DFT results

- SiO2(101) (α-cristobalite, 4.9 single silanols/nm²), band of the Si-O stretch of OH bonded to Si (mixed with the motion of the slab's own bonds; the lower in wavenumber of 2 such; one mode per cell) at the reacting site after the step O-Ru(C5H5)* + H2O → O-Ru(OH)* + CpH (earlier: RuCp2 binds at O-H and loses Cp as CpH), in-plane cell area of 1.6 nm²: rev-vdW-DF2 (remark: not checked against measurements; the product may have lower forms) IR band intensity per simulation cell (electric field along the surface normal) 0.3 km/mol
- clean Mo(110) surface, band of the symmetric Mo-C stretch of C bonded to three Mo, O and W (mixed with the symmetric Mo-O stretch of O bonded to C and three Mo; the lower in wavenumber of 2 such; one mode per cell) at the reacting site after the step W(CO)6 → W(CO)5* + CO*, in-plane cell area of 1.1 nm²: r²SCAN+rVV10 (remark: not checked against measurements; the product may have lower forms) IR band intensity per simulation cell (electric field along the surface normal) 0.0 km/mol
- Si(100)-(2×1) with 0.5 ML NH2 and 0.5 ML H (one of each on every dimer, NH2 all on one side of the row), band of the wag of NH2 bonded to Si (the lower in wavenumber of 2 such; one mode per cell) at the reacting site after the step N-H* + MoO2Cl2 → N-MoO2Cl* + HCl, in-plane cell area of 1.2 nm²: rev-vdW-DF2 (remark: not checked against measurements; the product may have lower forms) IR band intensity per simulation cell (electric field along the surface normal) 41 km/mol
- hydroxyl-terminated α-Al2O3(0001) (15.3 μ-OH/nm²), band of the Al-O stretch of OH bonded to two Al (mixed with the antisymmetric Si-C stretch of CH3 bonded to Si; 2 modes per cell) at the reacting site before the step O-H* + O-SiMe2(NMe2)* → (O)2SiMe2* + HNMe2 (earlier: SiMe2(NMe2)2 binds at O-H and loses NMe2 as HNMe2), in-plane cell area of 1.4 nm²: PBEsol (remark: not checked against measurements) IR band intensity per simulation cell (electric field along the surface normal) 29 km/mol
- bare Ru(0001), band of the in-plane vibration of H bonded to three Ru (the lower in wavenumber of 2 such; one mode per cell) at the reacting site before the step Me* + H* → CH4 (earlier: CH4 dissociates at a bond to H), 1.0 nm² cell: PBEsol (remark: not checked against measurements) IR band intensity per simulation cell (electric field along the surface normal) 0.3 km/mol
- β-Si3N4(0001) with 6.0 NH2 and 6.0 NH per nm², band of the antisymmetric Si-N stretch of N bonded to Hf and two Si (one mode per cell) at the reacting site after the step N-H* + HfBr4 → N-HfBr3* + HBr, 1.5 nm² cell: rev-vdW-DF2 (remark: not checked against measurements; the product may have lower forms) IR band intensity per simulation cell (electric field along the surface normal) 47 km/mol
- amorphous InGaZnO4 with 6.9 OH per nm², band of the O-H stretch of OH bonded to Ga and In (one mode per cell) at the reacting site after the step O-H* + O-HfCl3* → (O)2HfCl2* + HCl (earlier: HfCl4 binds at O-H and loses Cl as HCl), 1.2 nm² cell: r²SCAN+rVV10 (remark: not checked against measurements; one small patch, and a learned potential made the glass; the product may have lower forms) IR band intensity per simulation cell (electric field along the surface normal) 28 km/mol
- hydroxylated (-111) surface of monoclinic HfO2 with 2.3 terminal OH/nm² and 2.3 bridging OH/nm², band of the bend of OH bonded to Hf (one mode per cell) at the reacting site before the step O-H* + TiCl4 → O-TiCl3* + HCl, in-plane cell area of 1.3 nm²: PBEsol (remark: not checked against measurements; rough, from few k-points) per-cell infrared absorption intensity summed over x and y in the surface plane 75 km/mol
- clean Al(111) surface, band of the bend of CH bonded to two C (mixed with the C-C stretch of CH bonded to two C; bend of CH bonded to two C and Ru; the 3rd highest in wavenumber of 6 such; one mode per cell) at the reacting site after the step RuCp2 → Ru(C5H5)* + C5H5*, in-plane cell area of 1.1 nm²: PBEsol (remark: not checked against measurements; the product may have lower forms) IR band intensity per simulation cell (electric field along the surface normal) 0.1 km/mol